Computed values

According to transition-state theory on optB88-vdW//r2SCAN+rVV10, the reaction Ru(chd)(CO)3 → Ru(chd)(CO)2* + CO* (Ru(chd)(CO)3 = tricarbonyl(1,3-cyclohexadiene)ruthenium) at a full inhibitor layer of aniline (bound by aniline → C6H6N* + ½ H2; 4.5 per nm²) on clean (100)-oriented TiN surface (surface cell area 1.78 nm², p = 10 Pa) (remark: not checked against measurements; from a constrained structure, not a true saddle; the final products' energy is unknown; with estimated vibrations) has a log10 of the net rate per site in s⁻¹, ignoring competing reactions (150 °C) of -50.2, a log10 of the net rate per site in s⁻¹, ignoring competing reactions (250 °C) of -41.2 and a log10 of the net rate per site in s⁻¹, ignoring competing reactions (350 °C) of -35.0.